[Hf(C$_{2}$H$_{4}$NO$_{2}$)(C$_{2}$H$_{5}$NO$_{2}$)(OH)(H$_{2}$O)$_{3}$]2+ cation in aqueous media, pentagonal bipyramidal, singlet, ligand bound by 1 amine N and 2 carboxyl O, protonated at amine N; ligand, in any protonation state: glycinate by ωB97M-V/SMD//B3LYP-D4 with no outer waters => min. WBI, Hf–O(ligand carboxyl) 0.44, Hf–O(ligand carboxyl) Wiberg bond order (max.) 0.55, Hf-N(amine) bond order (Wiberg) 0.41, Wiberg bond order of the Hf–hydroxide bond 1.06, minimum Hf–water Wiberg bond order 0.35, maximum hafnium–water bond order (Wiberg) 0.40